cubic Ta₃CoGe₂C [Fd3̄m] by DFT-r2SCAN (remark: the magnetic order is undecided) → E(lowest non-FM order) − E(FM) 3 meV per magnetic atom
orthorhombic ordered Hf₁.₅Zr₀.₅O₃ [Cmm2], (201)-oriented surface by DFT-r2SCAN → surface energy σ 1.55 J/m2
AgZn2AlSe4 [I-4] by HSE06+D3 → calculated energy band gap 2.22 eV
orthorhombic Sr₅In₄ intermetallic [Pnma] by DFT-r2SCAN → B_0 22 GPa
orthorhombic CdAl₂SiP₄ [Pmn2₁], Cd-site Na (Na_Cd) by the study of a defect (r2SCAN+rVV10, against HSE06's band edges) → defect formation energy at mid-gap under the most favorable growth conditions 0.98 eV
orthorhombic Zr₃GeO [Cmcm] by DFT-r2SCAN → D_calc 7.17 g cm⁻³, ΔE vs. competing phases 27 meV atom⁻¹, crystal binding energy relative to isolated atoms 6.38 eV atom⁻¹, DOS at the Fermi level 0.35 per eV per atom
tetragonal Mg₂Ir₂Ga intermetallic [I4/mmm] by DFT-r2SCAN → heat of formation -0.45 eV atom⁻¹
orthorhombic neodymium thorium ruthenium oxide Nd₇ThRu₈O₂₄ [Pmm2] by DFT-r2SCAN → heat of formation -2.37 eV atom⁻¹